{"formula": "triclinic PtS2Cl6", "sg": "P-1", "case": "at 4 GPa", "xc": "r2SCAN+D3(BJ)", "remark": "doubtful", "hole conductivity effective mass (directional harmonic mean) [m_0]": 2.007}
{"formula": "C20H10N2", "sg": "P-1", "xc": "r2SCAN+D3(BJ)", "hole conductivity effective mass (directional harmonic mean) [m_0]": 3.003}